According to r2SCAN+rVV10, the reaction OMe* → O* + CH3* (ligand's decomposition on a metal; following MeOH → OMe* + H) on unpassivated Co(0001) surface (0.84 nm² cell) has a TS bond length of the O–C bond that is cleaved of 1.94 Å and a ν_i(TS), lower bound of 648 1/cm.